Formula, Symmetry, System, Method, Result
PF3, P63mc, at 4 GPa, HSE06+BSE, lowest direct exciton binding energy 2.027 eV; lowest bright exciton energy 5.575 eV; n(589 nm) with excitonic effects 1.624
F8O2PbTa2, P-1, on the lattice of PbV2O2F8, HSE06+BSE, lowest direct exciton binding energy 2.397 eV; n(589 nm) with excitonic effects 1.845
C4H8N2O4, C2/m, at 6 GPa, HSE06+BSE, lowest direct exciton binding energy 2.362 eV; lowest bright exciton energy 3.919 eV
MnO6RaSe, P312, at 6 GPa, HSE06+BSE, lowest direct exciton binding energy 1.593 eV